Calculated properties

Crystal, Symmetry, Case, Method, Remark, Result
orthorhombic MoP₂, Cmc2₁, -, PBE, -, density of electronic states g(E) within roughly 0.2 eV on either side of the Fermi level 0.166 states/eV per atom
tetragonal SnCuO₂, P4mm, "freestanding sheet, 2 monolayers", LDA+U, doubtful, density of electronic states g(E) within roughly 0.2 eV on either side of the Fermi level 0.295 states/eV per atom
MnO, -, "(001) film, about 11 Å thick, with Co for the outermost Mn", PBEsol, -, density of electronic states g(E) within roughly 0.2 eV on either side of the Fermi level 0.721 states/eV per atom; spin polarisation near the Fermi level -29.58 %; maximum atom-resolved spin moment 4.163 μB
tetragonal CuO, P4₂/mmc, "(101) surface plane, 10.1 Å thick", PBE+D3(BJ), -, density of electronic states g(E) within roughly 0.2 eV on either side of the Fermi level 0.563 states/eV per atom
trigonal Si₂CGe, P3m1, "(112̄0) surface plane, 5.1 Å thick", MS2, -, density of electronic states g(E) within roughly 0.2 eV on either side of the Fermi level 0.417 states/eV per atom
L11 PtPd, R-3m, -, LDA, -, density of electronic states g(E) within roughly 0.2 eV on either side of the Fermi level 1.961 states/eV per atom; average band velocity magnitude at E_F 3.292 10⁵ m/s
monoclinic Zr₂HfSe₅Te, Cm, "freestanding sheet, 2 monolayers", PBE+D3(BJ), "doubtful: the average over energy may be far from the value at the Fermi level itself, and can even change the other way", density of electronic states g(E) within roughly 0.2 eV on either side of the Fermi level 0.131 states/eV per atom
NaCl-type CdSe, -, "(001) surface plane, 11.3 Å thick", AM05, -, density of electronic states g(E) within roughly 0.2 eV on either side of the Fermi level 0.134 states/eV per atom